Sc2SbAsO8 [P-1] by vdW-DF3-opt2 => ΔH_mix relative to ScSbO4 (P21/c) and ScAsO4 (P21/c) 6.783 meV atom⁻¹
HfNiGe [F-43m], neutral vacant Ge site, 24-atom simulation cell, with respect to the elemental phases by DFT (PBEsol) => formation energy E_f 4.7 eV